Simulation summary

With r2SCAN+rVV10, we obtain for Br3 Hg1 U1 (R-3, No. 148) a site-projected magnetic moment of U of 2.76 μ_B.
With r2SCAN, we obtain for Ce2 Cr1 Na2 S6 (C2/m, No. 12) a site-projected magnetic moment of Ce of 0.59 μ_B and a site-projected magnetic moment of Cr of 2.80 μ_B.
With r2SCAN, we obtain for Cr1 Pt1 V6 (Amm2, No. 38) a site-projected magnetic moment of Cr of 1.49 μ_B.
Calculations on Cl1 O3 Pu1 Ti1 (C2/m, No. 12) with r2SCAN+U yield a site-projected magnetic moment of Pu of 4.30 μ_B.